First-principles data

[PBEsol] Mo3B2 in P4/mbm, La substituting for Mo (12-fold site), 1 in 18: substitution energy = 5.01 eV
[N12] C₄TaTi₃ in Pm-3m, no. 221, substitutional Ge on the C site (GeC) (next to 2 Ta and 4 Ti), on 1 of 16 sublattice sites (remark: doubtful): substitution energy = 3.67 eV
[PBEsol] BiGeTe₃ in P-1, no. 2, substitutional As on the Ge site (AsGe), on 1 of 6 sublattice sites: substitution energy = 0.12 eV
[WC] OSc₃Sn in C2/m, no. 12, substitutional Mn on the Sn site (MnSn), on 1 of 6 sublattice sites (remark: doubtful: it includes the strain energy of another functional's geometry): substitution energy = 1.28 eV
[N12] In₃Pd₁₂Sn in P4/mmm, no. 123, substitutional Ga on the In site (GaIn) (site 1 of 2), on 1 of 6 sublattice sites (remark: doubtful: it includes the strain energy of another functional's geometry): substitution energy = -0.08 eV
[HSE06] fluorite-type AuIn₂, substitutional Ti on the Au site (TiAu), on 1 of 8 sublattice sites: substitution energy = 1.82 eV
[vdW-DF-cx] cubic O₇V₂Zr in Pa-3, no. 205, substitutional Br on the O site (Br_O) (next to 1 V), on 1 of 28 sublattice sites (remark: doubtful: it includes the strain energy of another functional's geometry): substitution energy = 2.70 eV
[MACE-MPA-0+D3(BJ) (machine-learned potential)] Te4O9 in R-3, Ag substituting for Te (6-fold site), 1 in 8: substitution energy = 6.78 eV
[HSE06] GaMoNbTi in P4mm, no. 99, substitutional Pb on the Ga site (PbGa), on 1 of 8 sublattice sites: substitution energy = 1.51 eV
[N12] IrNi₃Si₄ in R3, no. 146, substitutional Mn on the Ni site (MnNi), on 1 of 12 sublattice sites (remark: doubtful: it includes the strain energy of another functional's geometry): substitution energy = -0.66 eV
[PET-OMat-S+D3(BJ) (machine-learned potential)] Ge₂HgS₂ in R-3m, no. 166, substitutional P on the S site (PS), on 1 of 14 sublattice sites: substitution energy = 0.69 eV
[optB86b-vdW] GeMn₃Ta₂ in R-3m, no. 166, substitutional Hf on the Ta site (HfTa), on 1 of 8 sublattice sites (remark: doubtful: it includes the strain energy of another functional's geometry): substitution energy = -0.06 eV